formula & symmetry & system & functional & remark & result & measured \\
\hline
FrZnBi & P-6m2 & (11-20) facet, 11.7 Å film & HSE & - & calculated energy gap 0.90 eV & - \\
Co2PtAl3 & P4/mmm & - & PBEsol+DMFT & - & long-time d-shell moment in the paramagnet (maximum over sites) 0.120 μ_B; largest instantaneous d-shell magnetic moment 1.317 μ_B; QP mass enhancement 1.271 & - \\
epsilon-FeSi-type NiSi & - & (001) facet, 8.9 Å film & HSE & - & calculated energy gap 0.00 eV & bulk NiSi (Pnma): band gap 0 eV (metallic, no gap) \\
InGaZnO4 & R3m & Re substituting for Zn, 1 in 4 & DFT-LDA & - & calculated largest energy gap near the Fermi level 1.353 eV; calculated E_LUMO − E_HOMO 0.000 eV & undoped InGaZnO4 (R-3m): band gap 3.5 eV (single crystal) \\
Ru2CoCu4Al & R3m & - & DFT-LDA & - & density of states within about 0.4 eV of the Fermi energy 0.855 states/eV per atom; spin polarisation of the electronic states near the Fermi level -15.58 %; maximum local spin moment 1.408 μ_B & - \\
Co2Pt2Ni3 & C2/m & - & GGA-PBEsol & - & longitudinal sound speed in the polycrystalline material 5.342 km/s; polycrystalline transverse sound velocity 2.822 km/s; Debye temperature ΘD from the average sound velocity 411.7 K & - \\
Hf2TiV2Se10 & P-3m1 & - & PBEsol+DMFT & - & long-time d-shell moment in the paramagnet (maximum over sites) 1.149 μ_B; largest instantaneous d-shell magnetic moment 2.066 μ_B & - \\
NbV4Mn5 & P4/mmm & (101) facet, 11.3 Å film & r²SCAN & - & density of states within about 0.2 eV of the Fermi energy 0.654 states/eV per atom & - \\
Pd5HgSe & P4/mmm & Se-site I, 1 in 4 & r2SCAN+SOC & doubtful: it includes the strain energy of another functional's geometry & ΔE_sub 1.37 eV & - \\
orthorhombic MnNiGe & Pnma & neutral Mn vacancy, 24-atom cell, from the pure elements & r2SCAN+rVV10 & doubtful: it includes the strain energy of another functional's geometry & E_f 1.53 eV & - \\
TiAu2 & I4/mmm & Ag substituting for Au, 1 in 18 & r²SCAN & - & lattice parameter along the a axis 3.432 Å; cell parameter along the c axis 8.596 Å; mean dopant–neighbour distance over the 10 closest atoms 2.832 Å; relative change in volume per atom 0.007 % & - \\
A15 V3Sb & - & Sb-site Bi, 1 in 8 & PBEsol+DMFT & - & long-time d-shell moment in the paramagnet (maximum over sites) 0.163 μ_B; largest instantaneous d-shell magnetic moment 1.917 μ_B & - \\
Cd7Se5Te2 & R3m & Cd-site Hg (site 7 of 7), 1 in 21 & r²SCAN & - & ΔE_sub 0.97 eV & - \\
monoclinic WO3 & P21/c & W-site Co (site 1 of 2), 1 in 8 & r²SCAN & - & total spin magnetic moment of the cell 3 μ_B; maximum local spin moment 1.223 μ_B & - \\
MoSi2-type Au2Al & I4/mmm & (100) facet, 6.7 Å film & HSE & - & calculated energy gap 0.00 eV & bulk Au2Al (phase not stated): band gap 0 eV (metallic, no gap) \\
WRh7 & Fm-3m & neutral vacant Rh site (next to 12 Rh), 32-atom cell & r2SCAN+rVV10 & - & density of states within about 0.4 eV of the Fermi energy 1.045 states/eV per atom & - \\
ordered Ba0.8Sr0.2Au & P4/mmm & (110) facet, 8.3 Å film & HSE & - & calculated energy gap 0.00 eV & - \\
Zr2MoGe6 & C222 & - & r²SCAN & - & formation enthalpy -0.37 eV atom⁻¹ & - \\
TeSe2 & C2 & 2D form, 1 layer & GW (G₀W₀@r2SCAN) & - & calculated energy gap 3.36 eV & - \\
PtPd3Bi8 & R-3 & - & r²SCAN & - & lattice parameter along the a axis 9.550 Å; cell parameter along the c axis 11.81 Å & - \\
Zr2MoCu & - & (110) thin film, about 7 Å thick, with Au for the outermost Cu & GGA-PBEsol & - & density of states within about 0.2 eV of the Fermi energy 1.068 states/eV per atom & - \\
Al2AsBi & I-42d & (110) facet, 8.5 Å film & rev-vdW-DF2 & doubtful: it includes the strain energy of another functional's geometry & surface formation energy 0.65 J m⁻² & - \\
LiZn3Sc8Ni4 & I4/mmm & - & PBEsol+DMFT & - & long-time d-shell moment in the paramagnet (maximum over sites) 0.051 μ_B; largest instantaneous d-shell magnetic moment 1.021 μ_B; QP mass enhancement 1.069 & - \\
VCuAl & P4/nmm & (100) surface, 7.6 Å film & GGA-PBEsol & - & workfunction 3.88 eV & - \\
CrFeCo2 & P4/mmm & neutral Fe vacancy, 32-atom cell, from the pure elements & GGA-PBEsol & doubtful & E_f 2.49 eV & - \\
W2MnB2 & P4/mbm & neutral O interstitial, 30-atom cell & HSEsol & not the ground state & density of states within about 0.4 eV of the Fermi energy 0.272 states/eV per atom; spin polarisation of the electronic states near the Fermi level 13.47 %; total spin magnetic moment of the cell 17.46 μ_B & - \\
Nb2Fe & I4/mmm & - & r2SCAN+rVV10 & - & net magnetization 0.28 μB/atom & - \\
Cs2ThI6 & P-3m1 & I-site Cl, 1 in 18 & GGA-PBEsol & - & ΔE_sub -0.86 eV & - \\
Cd2Sn2PSb3 & C2 & - & PET-OMAD-S (machine-learned potential) & - & K0 46 GPa & - \\
Tl3AgH4 & Imm2 & - & HSE & - & lattice parameter along the a axis 5.711 Å; b-axis lattice constant 7.863 Å; cell parameter along the c axis 6.561 Å; mass density 8.172 g/cm^3; mean distance to the closest neighbouring atom 2.043 Å; average distance between Tl and its 3 nearest neighbours 2.454 Å & - \\
Pu4BiSb3 & Pm-3m & - & GGA-PBEsol & - & density of states within about 0.4 eV of the Fermi energy 3.650 states/eV per atom; spin polarisation of the electronic states near the Fermi level 93.97 %; maximum zone-centre vibrational frequency of the computational cell 137.5 1/cm; maximum local spin moment 4.871 μ_B; ΔE_mix vs. Fm-3m PuBi and Fm-3m PuSb 4.925 meV/atom & - \\
Ti2PdSi2 & C2/m & neutral Si-on-Pd antisite, 30-atom cell, from the pure elements & BEEF-vdW & doubtful: it includes the strain energy of another functional's geometry & E_f 1.01 eV & - \\